InMnLiCl4 in P21/m by r²SCAN+U+rVV10 → centre of gravity of the occupied Cl 3p states with respect to the top of the valence band -2.55 eV
Hg2LaKCl8 in P-1 by r²SCAN+rVV10 → centre of gravity of the occupied Hg 5d states with respect to the top of the valence band -5.24 eV, chlorine 3p occupation number per atom 5.5, centre of gravity of the occupied Cl 3p states with respect to the top of the valence band -1.36 eV
Rb2Y2TeSe3 in P3m1 by r²SCAN+rVV10 → centre of gravity of the occupied Te 5p states with respect to the top of the valence band -1.59 eV, selenium 4p occupation number per atom 4.9, centre of gravity of the occupied Se 4p states with respect to the top of the valence band -2.26 eV
SnBeAsP in Cc by r²SCAN → centre of gravity of the occupied As 4p states with respect to the top of the valence band -2.93 eV, phosphorus 3p occupation number per atom 3.6, centre of gravity of the occupied P 3p states with respect to the top of the valence band -3.23 eV
LaAgGeTe3 in P21/m by r²SCAN+rVV10 → centre of gravity of the occupied Ge 4s states with respect to the top of the valence band -6.89 eV, germanium 4p occupation number per atom 2.1, tellurium 5s occupation number per atom 1.7, centre of gravity of the occupied Te 5s states with respect to the top of the valence band -10.86 eV, tellurium 5p occupation number per atom 4.4, centre of gravity of the occupied Te 5p states with respect to the top of the valence band -2.28 eV
In2MnBiS6 in P-1 by r²SCAN → centre of gravity of the occupied In 5s states with respect to the top of the valence band -6.61 eV, indium 5p occupation number per atom 1.5, sulfur 3p occupation number per atom 4.7, centre of gravity of the occupied S 3p states with respect to the top of the valence band -2.44 eV
URb2I2Br4 in C2/m by r²SCAN+U → centre of gravity of the occupied I 5p states with respect to the top of the valence band -1.14 eV, bromine 4p occupation number per atom 5.4, centre of gravity of the occupied Br 4p states with respect to the top of the valence band -1.98 eV
UBa3NaS6 in R-3c by r²SCAN+rVV10 → centre of gravity of the occupied S 3p states with respect to the top of the valence band -1.87 eV
Rb3Mg2USe6 in C2/m by r²SCAN+rVV10 → centre of gravity of the occupied Se 4p states with respect to the top of the valence band -1.45 eV
SnCr2Na2Se6 in C2/m by r²SCAN → centre of gravity of the occupied Se 4p states with respect to the top of the valence band -2.27 eV
HfCu2Te2S in C2/m by r²SCAN → centre of gravity of the occupied Te 5p states with respect to the top of the valence band -3.47 eV, sulfur 3p occupation number per atom 4.7, centre of gravity of the occupied S 3p states with respect to the top of the valence band -4.14 eV
K2Li2CeSe4 in C2/m by r²SCAN+rVV10 → centre of gravity of the occupied Se 4p states with respect to the top of the valence band -1.18 eV
ZrCuKCl6 in P-31c by r²SCAN+rVV10 → centre of gravity of the occupied Cl 3p states with respect to the top of the valence band -4.18 eV
PaCuCsSe3 in Cmcm by r²SCAN+rVV10 → centre of gravity of the occupied Pa 5f states with respect to the top of the valence band -1.02 eV, selenium 4p occupation number per atom 4.6, centre of gravity of the occupied Se 4p states with respect to the top of the valence band -3.48 eV
ZrGeTe3Se in Cmc21 by r²SCAN+rVV10 → centre of gravity of the occupied Te 5s states with respect to the top of the valence band -11.08 eV, tellurium 5p occupation number per atom 4.2, centre of gravity of the occupied Te 5p states with respect to the top of the valence band -2.76 eV, selenium 4p occupation number per atom 4.3, centre of gravity of the occupied Se 4p states with respect to the top of the valence band -3.51 eV
Tl3Rb3GeI8 in R-3m by r²SCAN+rVV10 → centre of gravity of the occupied Ge 4s states with respect to the top of the valence band -6.08 eV, germanium 4p occupation number per atom 1.8, iodine 5p occupation number per atom 5.4, centre of gravity of the occupied I 5p states with respect to the top of the valence band -1.18 eV
SnMgBa2Te5 in Cmc21 by r²SCAN+rVV10 → centre of gravity of the occupied Te 5s states with respect to the top of the valence band -10.32 eV, tellurium 5p occupation number per atom 4.9, centre of gravity of the occupied Te 5p states with respect to the top of the valence band -1.74 eV
Cs2BiGaBr6 in I4/m by r²SCAN+rVV10 → centre of gravity of the occupied Ga 4s states with respect to the top of the valence band -4.26 eV, gallium 4p occupation number per atom 1.1, bromine 4p occupation number per atom 5.5, centre of gravity of the occupied Br 4p states with respect to the top of the valence band -3.50 eV
HgTlKCl4 in P21/m by r²SCAN+rVV10 → centre of gravity of the occupied Hg 5d states with respect to the top of the valence band -5.45 eV, chlorine 3p occupation number per atom 5.6, centre of gravity of the occupied Cl 3p states with respect to the top of the valence band -1.48 eV
Gd10C4Cl17 in P-1 by r²SCAN+rVV10 → centre of gravity of the occupied Cl 3p states with respect to the top of the valence band -4.84 eV
PaAgKTe3 in Cmcm by r²SCAN+rVV10 → centre of gravity of the occupied Pa 5f states with respect to the top of the valence band -0.68 eV, tellurium 5s occupation number per atom 1.7, centre of gravity of the occupied Te 5s states with respect to the top of the valence band -11.06 eV, tellurium 5p occupation number per atom 4.5, centre of gravity of the occupied Te 5p states with respect to the top of the valence band -2.52 eV
TaTe2Cl6 in P-1 by r²SCAN+rVV10 → centre of gravity of the occupied Cl 3p states with respect to the top of the valence band -2.32 eV
RbV2PS10 in Pc by r²SCAN+rVV10 → centre of gravity of the occupied S 3p states with respect to the top of the valence band -3.37 eV
AgYBaS3 in Cmcm by r²SCAN → centre of gravity of the occupied S 3p states with respect to the top of the valence band -2.19 eV